crystal, system, method, remark, barrier to hop into a neighbouring Pd vacancy [eV]
V on Pd's site in amorphous Pd80Si20, mean over sites, r²SCAN, not checked against measurements; a learned potential made the glass; only 2 sites gave a value; sites were chosen for an easy hop of the host's atom, 0.23